Relaxed structures from a DFT study of these cases:
- C on N's site with added H near the interface of Al2O3 on GaN(0001)
- C on N's site near the interface of Al2O3 on GaN(0001)

They can include metastable forms and reference structures, such as a clean host or a free molecule. Learned potentials proposed many of the starting structures, and made any amorphous part.

A periodic cell (Al52CGa75H5N74O79), relaxed in r2SCAN:
286
Lattice="11.4785 0 0 -0.4415 11.47 0 -0.3313 -0.3754 23.6772" pbc="T T T"
N 7.858 5.499 0.037
N 0.792 10.089 0.036
N 8.736 2.461 0.111
N 2.522 4.007 0.063
N 10.95 4.786 0.13
N 6.536 0.175 0.229
N 0.332 1.69 0.187
N 4.747 6.267 0.173
N 1.681 7.063 0.248
N 6.96 8.558 0.151
N 3.903 9.366 0.191
N 10.041 7.836 0.291
N 9.153 10.896 0.282
Ga 5.156 1.486 0.672
Ga 2.155 2.199 0.696
Ga 7.35 3.741 0.678
Ga 4.307 4.467 0.746
Ga 2.543 10.629 0.745
Ga 10.471 3.009 0.774
Ga 1.226 5.242 0.798
Ga 9.571 6.007 0.806
Ga 6.554 6.753 0.776
Ga 3.478 7.574 0.821
Ga 0.339 8.358 0.832
Ga 5.667 9.832 0.828
Ga 10.965 11.34 0.798
Ga 8.295 0.736 0.852
Ga 8.681 9.089 0.886
N 5.181 1.445 2.66
N 2.107 2.204 2.664
N 10.495 2.973 2.72
N 7.39 3.732 2.674
N 4.303 4.49 2.706
N 1.224 5.263 2.737
N 6.528 6.789 2.731
N 2.537 10.624 2.705
N 10.949 11.377 2.737
N 8.282 0.696 2.776
N 9.606 6.018 2.751
N 3.434 7.563 2.753
N 0.349 8.331 2.764
N 8.718 9.094 2.806
N 5.646 9.858 2.76
Ga 3.427 0.94 3.339
Ga 5.634 3.218 3.335
Ga 6.502 0.188 3.369
Ga 0.35 1.701 3.356
Ga 8.72 2.487 3.374
Ga 2.546 3.977 3.358
Ga 10.937 4.751 3.383
Ga 7.835 5.501 3.365
Ga 4.759 6.272 3.356
Ga 1.669 7.044 3.39
Ga 10.053 7.805 3.39
Ga 6.951 8.57 3.408
Ga 3.866 9.359 3.368
Ga 0.791 10.113 3.398
Ga 9.172 10.888 3.396
N 6.51 0.182 5.316
N 3.419 0.936 5.297
N 0.34 1.695 5.311
N 8.729 2.47 5.329
N 5.636 3.224 5.294
N 2.538 3.979 5.311
N 10.933 4.748 5.331
N 7.841 5.515 5.316
N 4.757 6.285 5.305
N 1.658 7.039 5.331
N 10.053 7.806 5.338
N 6.958 8.587 5.347
N 3.864 9.356 5.314
N 0.777 10.105 5.338
N 9.172 10.882 5.34
Ga 5.18 1.448 5.948
Ga 4.308 4.5 5.932
Ga 3.429 7.564 5.944
Ga 11.379 -0.084 5.977
Ga 8.278 0.681 5.966
Ga 2.098 2.2 5.971
Ga 10.5 2.965 5.976
Ga 7.396 3.738 5.959
Ga 1.218 5.255 5.979
Ga 9.605 6.02 5.965
Ga 6.523 6.795 5.956
Ga 0.34 8.316 5.983
Ga 8.736 9.092 5.972
Ga 5.627 9.87 5.964
Ga 2.542 10.625 5.962
N -0.096 -0.093 7.928
N 8.278 0.668 7.92
N 5.168 1.451 7.895
N 2.088 2.19 7.933
N 10.502 2.952 7.935
N 7.4 3.739 7.912
N 4.305 4.511 7.878
N 1.207 5.241 7.928
N 9.6 6.014 7.918
N 6.539 6.815 7.9
N 3.432 7.57 7.874
N 0.337 8.311 7.927
N 8.749 9.094 7.922
N 5.626 9.886 7.911
N 2.533 10.621 7.907
Ga 8.725 2.45 8.542
Ga 5.619 3.231 8.515
Ga 2.556 3.977 8.543
Ga 4.761 6.306 8.498
Ga 6.966 8.619 8.526
Ga 3.857 9.348 8.54
Ga 6.497 0.205 8.569
Ga 3.42 0.919 8.569
Ga 0.33 1.666 8.608
Ga 10.909 4.746 8.582
Ga 7.836 5.528 8.565
Ga 1.687 7.034 8.6
Ga 10.049 7.788 8.559
Ga 0.781 10.096 8.566
Ga 9.181 10.88 8.579
N 4.808 6.321 10.42
N 6.467 0.269 10.526
N 3.399 0.896 10.525
N 8.717 2.445 10.481
N 5.613 3.246 10.451
N 2.595 3.934 10.506
N 7.816 5.53 10.534
N 10.024 7.766 10.533
N 6.978 8.677 10.464
N 3.869 9.379 10.477
N 0.778 10.075 10.534
N 9.198 10.892 10.532
N 0.314 1.628 10.601
N 10.857 4.717 10.561
C 1.712 6.999 10.589
Ga 7.379 3.717 11.045
Ga 1.22 5.198 11.028
Ga 0.349 8.248 10.995
Ga 2.105 2.174 11.131
Ga 10.452 2.917 11.13
Ga 4.358 4.568 11.057
Ga 6.516 6.873 11.083
Ga 3.481 7.581 11.101
Ga 8.756 9.121 11.105
Ga 5.618 9.936 11.072
Ga 8.261 0.674 11.189
Ga 5.105 1.529 11.187
Ga 2.536 10.584 11.185
Ga 9.544 6.01 11.262
Ga -0.53 11.275 11.296
H 8.309 0.609 12.724
O 7.301 3.341 12.872
O 1.07 4.841 12.872
O 4.802 4.801 12.906
O 6.616 7.389 12.855
O 3.935 7.547 12.916
O 9.102 8.969 12.943
O 5.337 10.034 12.894
O 4.651 2.01 12.995
O 1.837 2.245 12.983
O 10.391 2.912 13.093
O 9.105 6.159 13.15
O -0.251 10.679 13.107
O 2.538 10.755 13.084
O 0.417 7.812 13.358
H 1.177 8.382 13.587
Al 0.568 3.339 13.739
Al 8.166 7.675 13.685
Al 5.615 3.346 13.755
Al 5.328 8.42 13.812
Al 8.72 2.901 13.893
Al 4.09 6.091 13.908
Al 0.891 6.162 13.988
Al 4.136 10.899 13.972
Al 10.485 9.285 14.16
Al 3.02 2.321 14.345
Al 1.133 11.145 14.309
O 8.649 1.343 14.78
O 2.486 6.143 14.753
O -0.295 5.258 14.924
Al 9.373 5.748 14.936
O 6.971 8.644 14.865
O 5.551 0.499 15.001
O 4.159 3.598 14.989
O 4.283 9.437 14.997
O 5.098 6.861 15.098
O 9.627 7.68 15.121
O 3.104 0.679 15.159
O 0.427 0.776 15.193
O 6.663 2.994 15.228
O 8.957 4.043 15.167
O 0.698 9.602 15.232
O 1.478 3.069 15.269
O 9.414 10.31 15.27
Al 10.154 0.566 15.404
Al 7.025 1.198 15.605
O 7.552 5.977 15.676
Al 7.931 9.671 15.967
Al 6.504 7.34 16.145
Al 7.456 4.249 16.281
Al 4.511 0.854 16.503
Al 2.489 6.524 16.486
Al 0.704 2.046 16.615
O 7.224 11.114 16.584
Al 4.325 3.962 16.715
Al -0.113 5.193 16.703
Al 4.108 9.194 16.685
O 10.364 1.592 16.812
O 0.777 6.693 16.833
O 2.655 8.234 16.822
Al 0.959 8.951 16.878
O 9.744 5.874 16.991
Al 9.581 7.65 17.046
O 7.943 8.309 17.111
O 6.147 1.476 17.218
O 3.805 2.366 17.277
O 5.908 4.534 17.36
O 3.2 5.213 17.414
O 5.346 8.078 17.374
O 10.733 8.928 17.442
O 0.192 3.667 17.486
O 4.003 10.781 17.48
O 8.508 3.858 17.766
Al 9.506 2.469 18.035
Al 7.119 0.386 18.098
O 1.527 1.403 18.114
O 1.541 9.815 18.45
Al 9.053 5.391 18.712
O 8.494 1.188 18.753
Al 3.301 2.315 18.973
O 9.676 7.25 19.035
Al 5.073 7.687 19.081
Al 10.271 9.328 19.129
Al 1.545 -0.038 19.173
Al 5.886 4.641 19.19
O 5.909 10.811 19.28
O -0.625 11.046 19.295
Al 0.329 3.5 19.361
O 2.159 3.676 19.393
O 10.717 4.991 19.411
Al 2.925 5.33 19.383
O 4.643 6.017 19.409
O 1.658 6.647 19.445
O 3.746 8.822 19.433
O 8.685 10.147 19.371
Al 4.099 10.659 19.384
O 10.561 2.24 19.462
O 3.393 0.596 19.6
Al 9.875 0.526 19.683
O 4.818 3.266 19.666
O 7.525 5.217 19.706
Al 1.941 8.452 19.656
Al -0.209 6.686 19.839
O 6.502 8.105 19.947
Al 7.119 9.697 19.876
O 0.11 8.514 20.091
O 1.582 -0.292 21.126
O 6.735 2.088 21.335
O 0.524 3.639 21.299
O 3.04 5.157 21.305
O 3.977 10.624 21.335
O 9.336 0.65 21.411
O 3.405 2.285 21.546
O 5.798 4.775 21.532
O 2.039 8.642 21.476
Al 5.24 2.939 21.554
O 8.96 3.864 21.575
O 10.771 6.316 21.563
O 7.242 9.769 21.644
Al 3.156 0.458 21.679
Al 7.594 5.137 21.657
O 8.015 6.924 21.729
O 4.828 7.644 21.741
O 10.022 9.27 21.741
Al 2.231 3.648 21.844
Al 0.477 9.592 21.771
Al 8.344 2.142 21.906
Al 10.603 4.518 21.935
Al 6.63 8.077 21.896
Al 4.476 5.9 21.994
Al 3.662 9.003 22.018
Al 9.62 7.533 22.146
Al 8.766 10.491 22.142
H -0.024 1.295 22.843
H 6.241 -0.231 22.885
H 1.352 6.715 22.905
N 3.087 0.513 23.648
N 5.259 2.866 23.643

A periodic cell (Al52CGa75H5N74O79), relaxed in r2SCAN:
286
Lattice="11.4785 0 0 -0.4415 11.47 0 -0.3313 -0.3754 23.6772" pbc="T T T"
N 7.863 5.501 0.032
N 0.798 10.097 0.032
N 8.742 2.462 0.107
N 2.527 4.009 0.086
N 10.957 4.79 0.122
N 6.966 8.56 0.148
N 6.542 0.178 0.232
N 0.34 1.693 0.19
N 4.754 6.269 0.159
N 1.688 7.067 0.246
N 3.91 9.372 0.189
N 10.05 7.838 0.281
N 9.158 10.895 0.281
Ga 5.163 1.491 0.679
Ga 2.161 2.197 0.709
Ga 7.357 3.742 0.677
Ga 2.549 10.632 0.748
Ga 10.476 3.013 0.77
Ga 4.317 4.473 0.751
Ga 1.227 5.249 0.804
Ga 9.578 6.01 0.8
Ga 6.559 6.755 0.772
Ga 3.487 7.577 0.815
Ga 0.346 8.363 0.828
Ga 5.674 9.834 0.83
Ga 10.969 11.343 0.799
Ga 8.303 0.737 0.853
Ga 8.689 9.088 0.883
N 5.187 1.448 2.667
N 2.114 2.205 2.675
N 10.501 2.976 2.72
N 7.397 3.734 2.676
N 4.31 4.494 2.711
N 1.229 5.267 2.741
N 9.611 6.02 2.746
N 6.533 6.792 2.73
N 2.543 10.627 2.708
N 10.954 11.38 2.739
N 8.288 0.697 2.778
N 3.441 7.567 2.75
N 0.355 8.336 2.761
N 8.724 9.096 2.804
N 5.651 9.861 2.763
Ga 3.434 0.94 3.349
Ga 5.641 3.22 3.339
Ga 6.508 0.19 3.374
Ga 0.354 1.703 3.362
Ga 8.726 2.489 3.376
Ga 2.552 3.981 3.361
Ga 10.941 4.754 3.384
Ga 7.842 5.503 3.365
Ga 4.765 6.276 3.36
Ga 1.674 7.049 3.39
Ga 10.059 7.807 3.388
Ga 6.957 8.573 3.409
Ga 3.871 9.362 3.374
Ga 0.797 10.117 3.401
Ga 9.178 10.889 3.401
N 6.515 0.184 5.323
N 3.425 0.937 5.308
N 0.346 1.696 5.318
N 8.736 2.47 5.333
N 5.641 3.225 5.301
N 2.543 3.983 5.316
N 10.938 4.75 5.331
N 7.848 5.517 5.316
N 4.76 6.289 5.31
N 1.663 7.044 5.33
N 10.057 7.808 5.333
N 3.868 9.361 5.322
N 0.783 10.11 5.34
N 9.179 10.883 5.348
N 6.963 8.591 5.351
Ga 4.313 4.502 5.935
Ga 3.43 7.568 5.949
Ga 11.387 -0.085 5.99
Ga 8.283 0.681 5.973
Ga 5.185 1.448 5.959
Ga 2.104 2.203 5.977
Ga 10.506 2.968 5.979
Ga 7.403 3.739 5.961
Ga 1.223 5.261 5.981
Ga 9.613 6.025 5.97
Ga 6.53 6.797 5.954
Ga 0.342 8.321 5.982
Ga 8.745 9.091 5.979
Ga 5.633 9.873 5.97
Ga 2.542 10.628 5.978
N -0.086 -0.098 7.941
N 8.277 0.668 7.931
N 5.171 1.45 7.91
N 2.095 2.196 7.94
N 10.51 2.954 7.938
N 7.406 3.739 7.915
N 4.313 4.513 7.884
N 1.211 5.248 7.928
N 9.61 6.02 7.921
N 6.544 6.816 7.898
N 3.429 7.576 7.883
N 0.335 8.317 7.916
N 8.759 9.091 7.927
N 5.631 9.89 7.922
N 2.53 10.627 7.929
Ga 8.735 2.451 8.542
Ga 5.627 3.231 8.52
Ga 2.557 3.987 8.544
Ga 4.766 6.313 8.483
Ga 6.976 8.619 8.524
Ga 3.86 9.357 8.54
Ga 6.499 0.208 8.591
Ga 3.419 0.926 8.587
Ga 0.338 1.666 8.611
Ga 10.916 4.75 8.586
Ga 7.847 5.531 8.558
Ga 1.663 7.051 8.607
Ga 10.069 7.791 8.59
Ga 0.779 10.074 8.608
Ga 9.187 10.878 8.581
N 4.812 6.337 10.417
N 8.73 2.444 10.483
N 5.623 3.247 10.462
N 2.603 3.947 10.507
N 7.821 5.527 10.525
N 10.037 7.764 10.546
N 6.984 8.67 10.461
N 3.873 9.379 10.492
N 9.198 10.891 10.53
N 6.457 0.268 10.568
N 3.396 0.912 10.557
N 0.324 1.632 10.602
N 10.868 4.721 10.566
C 1.681 7.019 10.581
N 0.779 10.046 10.569
Ga 7.397 3.718 11.036
Ga 4.364 4.578 11.046
Ga 1.23 5.217 11.033
Ga 3.457 7.566 10.992
Ga 10.47 2.924 11.128
Ga 6.531 6.867 11.072
Ga 8.766 9.113 11.098
Ga 5.631 9.916 11.082
Ga 8.273 0.672 11.191
Ga 5.093 1.549 11.218
Ga 2.096 2.2 11.156
Ga 0.338 8.224 11.239
Ga 2.523 10.589 11.187
Ga 9.55 6.016 11.265
Ga -0.523 11.277 11.284
H 8.337 0.628 12.726
O 7.339 3.334 12.873
O 4.884 4.864 12.854
O 1.117 4.953 12.884
O 6.589 7.361 12.852
O 9.068 8.967 12.935
O 5.338 9.912 12.909
O 4.615 2.133 13.049
O 1.828 2.365 13
O 3.824 7.474 12.979
O 10.419 2.96 13.084
O 9.042 6.115 13.14
O -0.242 10.715 13.085
O 2.58 10.777 13.094
O 0.213 7.854 13.226
H 3.092 7.949 13.408
Al 5.682 3.418 13.708
Al 8.168 7.655 13.671
Al 0.56 3.488 13.781
Al 8.774 2.88 13.866
Al 0.789 6.33 13.936
Al 5.383 8.321 13.876
Al 4.169 10.797 13.963
Al 4.037 5.799 14.125
Al 10.583 9.209 14.056
Al 3.019 2.418 14.343
Al 1.139 11.181 14.276
O 8.65 1.337 14.77
O 2.389 6.265 14.789
O -0.318 5.232 14.866
Al 9.326 5.717 14.926
O 6.974 8.595 14.883
O 5.553 0.432 14.957
O 4.082 3.959 14.952
O 4.232 9.334 14.991
O 0.421 0.822 15.129
O 5.101 6.813 15.085
O 9.618 7.617 15.119
O 3.092 0.785 15.172
O 6.561 2.99 15.244
O 8.941 3.993 15.175
O 0.745 9.689 15.243
O 9.459 10.245 15.219
O 1.47 3.134 15.312
Al 10.159 0.503 15.368
Al 7.019 1.161 15.57
O 7.522 5.921 15.655
Al 7.986 9.622 15.953
Al 6.519 7.294 16.173
Al 7.448 4.207 16.301
Al 4.505 0.844 16.461
O 7.258 11.075 16.546
Al 0.688 1.996 16.582
Al 2.354 6.518 16.551
Al 4.346 4.049 16.73
Al -0.188 5.07 16.654
Al 4.057 9.142 16.7
O 10.372 1.432 16.836
O 2.551 8.235 16.877
Al 0.972 9.174 16.9
O 9.694 5.814 16.97
O 0.695 6.498 16.978
Al 9.633 7.604 17.04
O 7.972 8.26 17.107
O 6.148 1.416 17.18
O 3.846 2.421 17.195
O 5.927 4.563 17.392
O 3.221 5.267 17.437
O 5.323 8.042 17.365
O 10.766 8.928 17.43
O 3.974 10.764 17.437
O 0.014 3.546 17.479
O 8.504 3.8 17.773
Al 9.584 2.451 18.004
Al 7.159 0.36 18.062
O 1.565 1.405 18.08
O 1.563 9.892 18.485
O 8.507 1.186 18.735
Al 9.055 5.351 18.698
Al 3.286 2.328 18.888
O 9.708 7.234 18.997
Al 5.071 7.684 19.087
Al 10.276 9.321 19.119
Al 1.542 0.009 19.21
Al 5.889 4.645 19.228
O 5.91 10.8 19.24
O 2.136 3.684 19.322
O -0.621 11.042 19.304
Al 0.317 3.482 19.375
O 10.718 4.967 19.418
Al 2.928 5.328 19.39
O 4.647 6.021 19.449
O 3.749 8.834 19.408
O 8.685 10.134 19.353
Al 4.093 10.676 19.355
O 10.579 2.203 19.489
O 1.687 6.657 19.48
O 3.41 0.633 19.582
O 4.792 3.272 19.647
Al 1.946 8.464 19.649
Al 9.866 0.513 19.676
O 7.542 5.211 19.709
Al -0.185 6.674 19.801
O 6.507 8.103 19.94
Al 7.117 9.697 19.866
O 0.121 8.516 20.07
O 1.588 -0.255 21.134
O 6.732 2.095 21.33
O 0.543 3.635 21.301
O 3.044 5.132 21.306
O 3.979 10.638 21.318
O 9.323 0.64 21.406
Al 5.232 2.937 21.548
O 5.806 4.77 21.512
O 10.783 6.319 21.541
O 2.045 8.675 21.467
O 3.411 2.294 21.571
O 8.97 3.861 21.576
O 7.243 9.77 21.635
Al 3.171 0.474 21.687
Al 7.607 5.135 21.655
O 8.024 6.927 21.724
O 4.829 7.654 21.735
O 10.03 9.273 21.73
Al 0.481 9.61 21.764
Al 8.345 2.14 21.898
Al 2.237 3.642 21.88
Al 10.614 4.523 21.922
Al 6.636 8.078 21.892
Al 4.48 5.902 21.974
Al 3.669 9.02 22.015
Al 9.635 7.531 22.133
Al 8.767 10.488 22.141
H -0.011 1.297 22.846
H 6.247 -0.225 22.888
H 1.354 6.715 22.903
N 5.265 2.87 23.648
N 3.096 0.516 23.656

A periodic cell (Al52CGa75H5N74O79), relaxed in r2SCAN:
286
Lattice="11.4785 0 0 -0.4415 11.47 0 -0.3313 -0.3754 23.6772" pbc="T T T"
N 7.861 5.505 0.04
N 0.794 10.096 0.036
N 8.74 2.467 0.11
N 2.526 4.016 0.077
N 10.953 4.795 0.128
N 6.54 0.182 0.226
N 0.335 1.698 0.187
N 4.748 6.272 0.169
N 1.684 7.071 0.249
N 6.963 8.561 0.151
N 3.906 9.373 0.189
N 10.045 7.84 0.292
N 9.155 10.897 0.284
Ga 5.161 1.493 0.671
Ga 2.158 2.205 0.698
Ga 7.355 3.747 0.678
Ga 2.546 10.636 0.742
Ga 8.3 0.742 0.849
Ga 10.474 3.019 0.771
Ga 4.312 4.477 0.752
Ga 1.225 5.253 0.802
Ga 9.575 6.013 0.807
Ga 6.555 6.758 0.776
Ga 3.481 7.581 0.818
Ga 0.342 8.367 0.833
Ga 5.671 9.838 0.824
Ga 10.967 11.348 0.795
Ga 8.684 9.091 0.886
N 5.189 1.46 2.658
N 2.112 2.222 2.664
N 10.5 2.991 2.719
N 7.397 3.746 2.675
N 4.307 4.506 2.711
N 1.227 5.281 2.742
N 6.531 6.802 2.733
N 2.543 10.64 2.704
N 10.953 11.393 2.736
N 8.288 0.709 2.774
N 9.611 6.031 2.754
N 3.437 7.576 2.751
N 0.353 8.347 2.766
N 8.723 9.104 2.805
N 5.653 9.871 2.757
Ga 3.434 0.958 3.331
Ga 0.354 1.719 3.35
Ga 5.64 3.234 3.333
Ga 6.508 0.201 3.365
Ga 8.726 2.501 3.371
Ga 2.549 3.995 3.36
Ga 10.941 4.768 3.389
Ga 7.84 5.516 3.367
Ga 4.762 6.289 3.361
Ga 1.673 7.061 3.394
Ga 10.058 7.819 3.391
Ga 6.957 8.583 3.408
Ga 3.874 9.37 3.362
Ga 0.797 10.13 3.396
Ga 9.176 10.899 3.391
N 6.518 0.201 5.313
N 3.429 0.969 5.286
N 0.347 1.725 5.303
N 8.74 2.488 5.327
N 5.644 3.249 5.292
N 2.54 4.008 5.316
N 10.939 4.772 5.339
N 7.849 5.537 5.319
N 4.757 6.311 5.311
N 1.661 7.064 5.337
N 10.06 7.826 5.339
N 3.876 9.371 5.308
N 0.787 10.132 5.339
N 9.177 10.896 5.336
N 6.968 8.605 5.35
Ga 5.191 1.472 5.941
Ga 4.313 4.523 5.931
Ga 2.565 10.656 5.936
Ga 11.381 -0.05 5.957
Ga 8.287 0.699 5.962
Ga 2.104 2.226 5.966
Ga 10.508 2.989 5.979
Ga 7.406 3.757 5.954
Ga 1.222 5.284 5.993
Ga 9.611 6.045 5.976
Ga 6.526 6.814 5.958
Ga 3.428 7.588 5.956
Ga 0.342 8.342 5.981
Ga 8.746 9.107 5.979
Ga 5.637 9.888 5.96
N -0.097 -0.042 7.904
N 8.294 0.687 7.915
N 5.189 1.481 7.886
N 2.095 2.226 7.928
N 10.514 2.981 7.94
N 7.414 3.76 7.903
N 4.309 4.539 7.876
N 1.209 5.288 7.95
N 9.608 6.048 7.933
N 6.535 6.836 7.902
N 3.416 7.602 7.894
N 0.337 8.367 7.932
N 8.766 9.106 7.934
N 5.638 9.904 7.906
N 2.572 10.671 7.873
Ga 8.736 2.471 8.539
Ga 5.631 3.263 8.504
Ga 2.561 4.012 8.543
Ga 4.753 6.335 8.504
Ga 6.976 8.636 8.524
Ga 3.866 9.382 8.538
Ga 0.807 10.171 8.468
Ga 6.512 0.225 8.557
Ga 3.438 0.969 8.56
Ga 0.345 1.702 8.617
Ga 10.91 4.773 8.593
Ga 7.835 5.548 8.556
Ga 1.658 7.096 8.628
Ga 10.075 7.815 8.599
Ga 9.196 10.896 8.572
N 5.624 3.28 10.432
N 4.777 6.355 10.426
N 0.903 10.288 10.415
N 6.496 0.277 10.51
N 3.44 0.988 10.513
N 8.734 2.457 10.478
N 2.604 3.969 10.507
N 7.771 5.525 10.52
N 6.982 8.685 10.459
N 3.879 9.414 10.48
N 9.227 10.883 10.526
N 0.341 1.645 10.618
N 10.858 4.733 10.577
C 1.675 7.071 10.617
N 9.98 7.728 10.576
H 0.946 9.283 10.582
Ga 1.241 5.204 11.042
Ga 10.467 2.924 11.146
Ga 7.377 3.712 11.051
Ga 4.371 4.591 11.068
Ga 6.495 6.889 11.083
Ga 3.465 7.625 11.132
Ga 8.745 9.127 11.129
Ga 5.642 9.949 11.07
Ga 8.286 0.68 11.176
Ga 5.161 1.56 11.174
Ga 2.125 2.22 11.185
Ga 2.637 10.703 11.187
Ga -0.075 -0.18 11.295
Ga 9.461 5.944 11.286
Ga 0.148 7.762 11.495
H 8.345 0.608 12.709
O 7.307 3.352 12.876
O 4.782 4.787 12.921
O 1.078 4.947 12.884
O 6.615 7.392 12.85
O 3.946 7.545 12.92
O 9.095 8.95 12.95
O 5.365 10.024 12.893
O 4.763 1.95 12.959
O 1.833 2.38 13.032
O -0.204 10.628 13.049
O 10.38 2.953 13.092
O 2.578 10.839 13.073
O 9.035 6.103 13.159
O 0.158 7.737 13.35
Al 8.162 7.658 13.695
Al 5.601 3.315 13.755
Al 0.508 3.492 13.799
Al 5.331 8.406 13.821
Al 8.713 2.885 13.894
Al 4.067 6.09 13.916
Al 0.852 6.257 14.042
Al 4.174 10.9 13.95
Al 10.567 9.19 14.122
Al 1.141 11.126 14.288
Al 2.887 2.365 14.484
O 8.642 1.315 14.762
O 2.474 6.158 14.768
O -0.31 5.157 14.881
Al 9.335 5.708 14.944
O 6.972 8.62 14.876
O 5.533 0.479 15.023
O 4.13 3.575 15
O 4.27 9.431 14.986
O 0.403 0.772 15.131
O 5.098 6.854 15.094
O 9.602 7.607 15.135
O 3.051 0.714 15.213
O 6.646 2.97 15.235
O 8.952 3.996 15.198
O 0.708 9.627 15.239
O 9.443 10.242 15.238
O 1.398 3.098 15.349
Al 10.138 0.502 15.373
Al 7.019 1.173 15.606
O 7.531 5.932 15.695
Al 7.958 9.639 15.966
Al 6.505 7.316 16.152
Al 7.45 4.207 16.308
Al 4.497 0.837 16.512
Al 2.457 6.493 16.507
Al 0.649 1.962 16.622
O 7.25 11.092 16.574
Al 4.337 3.95 16.727
Al -0.151 5.07 16.672
Al 4.082 9.165 16.672
O 10.343 1.45 16.834
O 0.761 6.523 16.831
O 2.604 8.217 16.844
Al 0.978 9.072 16.889
O 9.737 5.82 16.991
Al 9.6 7.603 17.045
O 7.959 8.279 17.117
O 6.147 1.442 17.223
O 3.811 2.359 17.293
O 5.913 4.509 17.381
O 3.224 5.202 17.426
O 5.33 8.06 17.369
O 10.765 8.886 17.441
O 0.027 3.552 17.516
O 3.98 10.755 17.476
O 8.507 3.811 17.788
Al 9.567 2.451 18.028
Al 7.145 0.369 18.093
O 1.511 1.368 18.102
O 1.552 9.841 18.473
Al 9.056 5.351 18.712
O 8.503 1.183 18.759
Al 3.314 2.319 18.987
O 9.69 7.224 19.023
Al 5.069 7.679 19.08
Al 10.269 9.301 19.124
Al 1.533 -0.031 19.2
Al 5.888 4.637 19.206
O 5.908 10.796 19.266
O -0.63 11.016 19.312
Al 0.314 3.467 19.393
O 2.138 3.667 19.364
O 10.714 4.962 19.445
Al 2.924 5.317 19.377
O 4.643 6.011 19.425
O 1.664 6.64 19.444
O 3.743 8.813 19.438
O 8.681 10.122 19.36
Al 4.093 10.653 19.373
O 10.57 2.194 19.504
O 3.394 0.602 19.608
Al 9.866 0.498 19.686
O 4.81 3.269 19.681
O 7.53 5.208 19.712
Al 1.94 8.444 19.656
Al -0.202 6.668 19.83
O 6.499 8.092 19.947
Al 7.114 9.683 19.87
O 0.112 8.501 20.088
O 1.58 -0.283 21.137
O 6.732 2.087 21.345
O 0.532 3.626 21.316
O 3.038 5.144 21.303
O 3.977 10.624 21.332
O 9.323 0.633 21.415
O 5.802 4.776 21.535
O 2.037 8.645 21.477
O 3.401 2.289 21.553
Al 5.24 2.942 21.565
O 8.962 3.861 21.58
O 10.78 6.317 21.564
O 7.24 9.761 21.639
Al 3.162 0.46 21.679
Al 7.599 5.135 21.658
O 8.02 6.923 21.729
O 4.827 7.645 21.745
O 10.023 9.266 21.741
Al 0.474 9.593 21.769
Al 8.347 2.137 21.901
Al 2.232 3.647 21.867
Al 10.606 4.52 21.928
Al 6.63 8.072 21.894
Al 4.474 5.9 21.986
Al 3.662 9.005 22.014
Al 9.626 7.53 22.145
Al 8.762 10.481 22.145
H -0.02 1.303 22.843
H 6.244 -0.222 22.883
H 1.35 6.723 22.907
N 5.26 2.874 23.648
N 3.092 0.52 23.65
